Calculated properties

1. Y2In3AlN6 in Cm, on the lattice of Y2Sc3AlN6: DFT-HSE06 calculated lowest direct bandgap 1.659 eV
2. TaNbC in P2/m, -1% biaxial strain in the (001) plane: DFT-PBEsol volume 14 Å³/atom